antifluorite dilithium telluride (space group Fm-3m, No. 225) | DFT-PBEsol | low-frequency dielectric constant: 8.4